First-principles data

Within rev-vdW-DF2, a nanosheet of TaS2 is found to have a work function Φ of 6.10 eV.
A nanosheet of C (bilayer, parallel stacking, C above a hollow site) was studied in r²SCAN+rVV10 (remark: doubtful), where its work function Φ equals 4.32 eV.
Within r²SCAN+rVV10, a nanosheet of PtClBr (parallel bilayer, Br-on-Cl stacking) (remark: doubtful) is found to have a work function Φ of 5.35 eV.